Computed values

With r2SCAN, we obtain for tetragonal ordered Sr$_{0.8}$Ca$_{0.2}$O (#87) (at 300 K) a κ$_L$,a of 6.3 W/mK, a phonon thermal conductivity along b of 6.3 W/mK and a κ$_{ph}$ ∥ c of 6.7 W/mK.

With r2SCAN, we obtain for A-type Eu$_2$O$_3$ (at 300 K) a lattice thermal conductivity κ$_L$ of 6.6 W/mK, a κ$_L$ (isotopically pure) of 6.6 W/mK, a polycrystalline lattice thermal conductivity (100 nm grain size) of 4.6 W/mK, a lattice thermal diffusivity α$_L$ of 2.7 mm²/s, a C$_V$ per unit volume of 2.46 MJ/(m³ K) and an anharmonic phonon line width in % of frequency (heat-capacity-weighted average) of 2.6. In experiments on Eu2O3 (Ia-3), the thermal conductivity is 3.42 W/(m K) (298 K).

With r2SCAN+rVV10, we obtain for rhombohedral TlErTe$_2$ (#166) (at 300 K) a lattice thermal conductivity κ$_L$ of 1.3 W/mK, a κ$_L$ (isotopically pure) of 1.3 W/mK, a polycrystalline lattice thermal conductivity (100 nm grain size) of 1.0 W/mK, a lattice thermal diffusivity α$_L$ of 1.1 mm²/s, a C$_V$ per unit volume of 1.22 MJ/(m³ K) and an anharmonic phonon line width in % of frequency (heat-capacity-weighted average) of 3.1.

Calculations on Mn2CrSe3S (Cm) (at 600 K) with r2SCAN (remark: metallic, and in good metals electrons carry most of the heat; the lattice part leaves out scattering by electrons, so may be too high) yield a κ$_L$,a of 0.91 W/mK, a phonon thermal conductivity along b of 1.3 W/mK and a κ$_{ph}$ ∥ c of 0.96 W/mK.

Calculations on tetragonal Hf$_2$FePtSb$_2$ (#122) (at 600 K) with r2SCAN yield a lattice thermal conductivity κ$_L$ of 4.8 W/mK, a κ$_L$ (isotopically pure) of 4.8 W/mK, a polycrystalline lattice thermal conductivity (100 nm grain size) of 3.3 W/mK, a lattice thermal diffusivity α$_L$ of 2.3 mm²/s, a C$_V$ per unit volume of 2.06 MJ/(m³ K) and an anharmonic phonon line width in % of frequency (heat-capacity-weighted average) of 1.2.

Calculations on K3LiIrO4 (C2/c) (at 300 K) with r2SCAN yield a lattice thermal conductivity κ$_L$ of 1.5 W/mK, a κ$_L$ (isotopically pure) of 1.6 W/mK, a polycrystalline lattice thermal conductivity (100 nm grain size) of 1.4 W/mK, a lattice thermal diffusivity α$_L$ of 0.74 mm²/s, a C$_V$ per unit volume of 2.09 MJ/(m³ K) and an anharmonic phonon line width in % of frequency (heat-capacity-weighted average) of 4.5.

With r2SCAN+rVV10, we obtain for orthorhombic Ba$_2$LuInSe$_5$ (#36) (at 300 K) a lattice thermal conductivity κ$_L$ of 1.7 W/mK, a κ$_L$ (isotopically pure) of 1.8 W/mK, a polycrystalline lattice thermal conductivity (100 nm grain size) of 1.3 W/mK, a lattice thermal diffusivity α$_L$ of 1.3 mm²/s, a C$_V$ per unit volume of 1.37 MJ/(m³ K) and an anharmonic phonon line width in % of frequency (heat-capacity-weighted average) of 1.4.

Calculations on monoclinic In$_3$AsP$_2$ (#9) (at 300 K) with r2SCAN+rVV10 yield a κ$_L$,a of 34 W/mK, a phonon thermal conductivity along b of 30 W/mK and a κ$_{ph}$ ∥ c of 33 W/mK.

Calculations on rhombohedral ordered LiTa$_{0.75}$Nb$_{0.25}$O$_3$ (#146) (at 600 K) with r2SCAN yield a κ$_L$,a of 2.4 W/mK, a phonon thermal conductivity along b of 2.4 W/mK and a κ$_{ph}$ ∥ c of 2.8 W/mK.

With r2SCAN+U, we obtain for CaLaBiFeO6 (Pc) (at 300 K) a κ$_L$,a of 1.9 W/mK, a phonon thermal conductivity along b of 1.7 W/mK and a κ$_{ph}$ ∥ c of 1.9 W/mK.

Calculations on orthorhombic NiScGaO$_4$ (#74) (at 600 K) with r2SCAN+U yield a κ$_L$,a of 13 W/mK, a phonon thermal conductivity along b of 14 W/mK and a κ$_{ph}$ ∥ c of 12 W/mK.

With r2SCAN+U, we obtain for triclinic CoVO$_3$ (#2) (at 300 K) a κ$_L$,a of 11 W/mK, a phonon thermal conductivity along b of 9.9 W/mK and a κ$_{ph}$ ∥ c of 9.3 W/mK.

With r2SCAN+rVV10, we obtain for orthorhombic BaSrMgSbP (#36) (at 600 K) a lattice thermal conductivity κ$_L$ of 1.4 W/mK, a κ$_L$ (isotopically pure) of 1.4 W/mK, a polycrystalline lattice thermal conductivity (100 nm grain size) of 1.1 W/mK, a lattice thermal diffusivity α$_L$ of 1.1 mm²/s, a C$_V$ per unit volume of 1.28 MJ/(m³ K) and an anharmonic phonon line width in % of frequency (heat-capacity-weighted average) of 3.0.

With r2SCAN+rVV10, we obtain for tetragonal CsAuBr3 perovskite (I4/mmm) (at 300 K) a κ$_L$,a of 0.39 W/mK, a phonon thermal conductivity along b of 0.39 W/mK and a κ$_{ph}$ ∥ c of 0.32 W/mK.

Calculations on cubic HfFeRhAl (#216) (at 600 K) with r2SCAN yield a lattice thermal conductivity κ$_L$ of 8.9 W/mK, a κ$_L$ (isotopically pure) of 9.0 W/mK, a polycrystalline lattice thermal conductivity (100 nm grain size) of 5.5 W/mK, a lattice thermal diffusivity α$_L$ of 3.2 mm²/s, a C$_V$ per unit volume of 2.81 MJ/(m³ K) and an anharmonic phonon line width in % of frequency (heat-capacity-weighted average) of 1.0.

With r2SCAN, we obtain for monoclinic SrGeO$_3$ (#15) (at 600 K) a κ$_L$,a of 1.2 W/mK, a phonon thermal conductivity along b of 1.1 W/mK and a κ$_{ph}$ ∥ c of 1.6 W/mK.

Calculations on BiAsO4 (I41/a) (at 300 K) with r2SCAN yield a lattice thermal conductivity κ$_L$ of 2.6 W/mK, a κ$_L$ (isotopically pure) of 2.6 W/mK, a polycrystalline lattice thermal conductivity (100 nm grain size) of 2.1 W/mK, a lattice thermal diffusivity α$_L$ of 1.0 mm²/s, a C$_V$ per unit volume of 2.49 MJ/(m³ K) and an anharmonic phonon line width in % of frequency (heat-capacity-weighted average) of 2.6.

With r2SCAN+U, we obtain for rhombohedral BaNi$_2$(PO$_4$)$_2$ (#148) (at 600 K) a lattice thermal conductivity κ$_L$ of 2.6 W/mK, a κ$_L$ (isotopically pure) of 2.6 W/mK, a polycrystalline lattice thermal conductivity (100 nm grain size) of 2.3 W/mK, a lattice thermal diffusivity α$_L$ of 0.87 mm²/s, a C$_V$ per unit volume of 3.03 MJ/(m³ K) and an anharmonic phonon line width in % of frequency (heat-capacity-weighted average) of 3.6.

With r2SCAN+rVV10, we obtain for monoclinic Pt$_2$SnO$_6$ (#12) (at 300 K) a κ$_L$,a of 41 W/mK, a phonon thermal conductivity along b of 100 W/mK and a κ$_{ph}$ ∥ c of 34 W/mK.

Calculations on B19 TiAu martensite (at 300 K) with r2SCAN (remark: metallic, and in good metals electrons carry most of the heat; the lattice part leaves out scattering by electrons, so may be too high) yield a lattice thermal conductivity κ$_L$ of 5.5 W/mK, a κ$_L$ (isotopically pure) of 5.6 W/mK, a polycrystalline lattice thermal conductivity (100 nm grain size) of 3.8 W/mK, a lattice thermal diffusivity α$_L$ of 2.4 mm²/s, a C$_V$ per unit volume of 2.35 MJ/(m³ K) and an anharmonic phonon line width in % of frequency (heat-capacity-weighted average) of 1.5.

With r2SCAN, we obtain for orthorhombic CsLi$_2$BS$_3$ (#62) (at 300 K) a κ$_L$,a of 0.55 W/mK, a phonon thermal conductivity along b of 0.66 W/mK and a κ$_{ph}$ ∥ c of 0.59 W/mK.

With r2SCAN+rVV10, we obtain for tetragonal Sr$_3$Te$_2$S (#139) (at 300 K) a lattice thermal conductivity κ$_L$ of 3.5 W/mK, a κ$_L$ (isotopically pure) of 3.6 W/mK, a polycrystalline lattice thermal conductivity (100 nm grain size) of 2.4 W/mK, a lattice thermal diffusivity α$_L$ of 3.0 mm²/s, a C$_V$ per unit volume of 1.19 MJ/(m³ K) and an anharmonic phonon line width in % of frequency (heat-capacity-weighted average) of 5.2.

With r2SCAN, we obtain for monoclinic CaGa$_4$O$_7$ (#15) (at 600 K) a lattice thermal conductivity κ$_L$ of 3.7 W/mK, a κ$_L$ (isotopically pure) of 3.7 W/mK, a polycrystalline lattice thermal conductivity (100 nm grain size) of 3.0 W/mK, a lattice thermal diffusivity α$_L$ of 1.3 mm²/s, a C$_V$ per unit volume of 2.81 MJ/(m³ K) and an anharmonic phonon line width in % of frequency (heat-capacity-weighted average) of 3.1.

With r2SCAN+U, we obtain for CoGaRhO4 (P4122) (at 300 K) a κ$_L$,a of 34 W/mK, a phonon thermal conductivity along b of 34 W/mK and a κ$_{ph}$ ∥ c of 34 W/mK.